crystal  functional  remark  result
GaAs(110) [F-43m] on a Nd2S3(101) [Pnma] substrate  r2SCAN+rVV10 with HSE06 band edges  4f levels left out  valence offset (film less substrate) 0.620 eV; conduction offset (film less substrate) 0.496 eV
ZrB2(11-20) [P6/mmm]/YAlO3(001) [Pnma] contact  r2SCAN+rVV10 with HSE06 band edges  this method failed a lab check: a barrier's change between two metals on one substrate  electron barrier 2.85 eV; hole barrier 4.51 eV
CoSi2(111) [Fm-3m]/Nb5Se4(110) [I4/m] interface  r2SCAN+rVV10  -  work of separation 1.43 J/m²; shortest distance across 2.43 Å; contact potential 1.46 eV
Pt(111) [Fm-3m]/Ir4Si5(100) [P21/m] interface  r2SCAN+rVV10  -  work of separation 3.63 J/m²; shortest distance across 2.28 Å; contact potential 1.06 eV
BN/PtSSe bilayer  r2SCAN+rVV10  -  binding energy 15.6 meV/Å²; spacing 3.51 Å; interface dipole -0.191 eV
Ni3C(11-23) [R-3c]/Ta2Ni(211) [I4/mcm] interface  r2SCAN+rVV10  -  work of separation 5.75 J/m²; shortest distance across 2.04 Å; contact potential 0.826 eV
Nb2Se(001) [C2/m]/HfO2(110) [Pca21] interface  r2SCAN+rVV10  this method failed a lab check: work of separation  work of separation 1.30 J/m²
Mg2Si(110) [Fm-3m] on a BaHCl(001) [P4/nmm] substrate  r2SCAN+rVV10 with HSE06 band edges  -  valence offset (film less substrate) 3.43 eV; conduction offset (film less substrate) -0.470 eV